We ran harmonic transition-state theory on optB88-vdW//rev-vdW-DF2 on the reaction chd* → cyclo[CH2CHCHCHCHCH]* + H* on Ru(0001) precovered with 2.9 tmm per nm² (1.02 nm² cell, chd: 1,3-cyclohexadiene, tmm: trimethylenemethane) (remark: the same calculation in rev-vdW-DF2 missed its lab check on clean surfaces' barriers; may be too fast, as any rise to the separated fragments isn't counted) and found that its log10 of the forward rate coefficient in s⁻¹ at 200 °C is -4.3, its log10 of the forward rate coefficient in s⁻¹ at 300 °C is -1.9, its log10 of the forward rate coefficient in s⁻¹ at 400 °C is -0.2 and its log10 of the reactive sticking coefficient at 300 °C, neglecting site blocking by the layer is -13.4. When adsorbed 1,3-cyclohexadiene on Mo(110) at a PF3 precoverage of 3.6 nm⁻² (1.12 nm² cell, chd: 1,3-cyclohexadiene) is calculated with optB88-vdW//rev-vdW-DF2 (remark: the same calculation in rev-vdW-DF2 missed its lab check on clean surfaces), the chemisorption or physisorption energy (negative if bound) is -2.57 eV and the adsorption energy penalty vs. the clean surface (positive = weaker binding) is -0.13 eV.